Computed values

Within PW91, MnCo₂Ge (Fm-3m) is found to have a mean density of states in a window of roughly ±0.2 eV centred on E_F of 0.332 states/eV per atom, an average Fermi velocity of 4.959 10⁵ m/s, a spin polarisation near the Fermi level of 97.49 % and a largest on-site spin moment of 2.964 Bohr magnetons. Measurements on it find an ordered moment of 3.61 μB (for Mn, spin moment, neutron scattering).

A nanosheet of silicon phosphide (SiP) was studied in DFT (PBEsol), where its CBM depth below vacuum equals 4.0 eV.

simple cubic selenium (under an applied pressure of 4 GPa) was studied in DFT (PBEsol), where its density ρ equals 6.340 g/cc, its average nearest-neighbour interatomic distance equals 2.745 angstrom and its minimum nearest-neighbour distance for Se equals 2.745 angstrom. Measurements on Se (gray, hexagonal, P3121) at ambient pressure find a density of 4.809 g/cm³.

Within LAK, CoFe (P-6m2) is found to have a mean density of states in a window of roughly ±0.2 eV centred on E_F of 1.767 states/eV per atom and an average Fermi velocity of 2.504 10⁵ m/s.